First-principles data

formula; space group; system; theory; DOS within ~0.4 eV of EF [states/eV per atom]
NiSrGe3; I4mm, No. 107; cobalt dopant on a nickel site, 1 out of 5; DFT-PBEsol; 0.344
Zr5C3Sn2; P-1, No. 2; -; DFT-HSE06; 0.247
Al4CuNi3; Pmmm, No. 47; neutral nickel on the copper site, simulation box of 32 atoms; rev-vdW-DF2; 0.353
AlPtCa; Pbcm, No. 57; -; HSE12; 0.323
GaPd2Sr; P63/mmc, No. 194; neutral strontium vacancy, simulation box of 32 atoms; DFT-PBEsol; 0.434
TiCoSi; P4/nmm; neutral Co-on-Si antisite, 24-atom cell; mBEEF; 0.714
LaRhIn2; Cmcm; Co substituting for Rh, 1 in 8; DFT-r2SCAN; 0.435
Ni2Si; P-62m; -; r2SCAN+rVV10; 0.418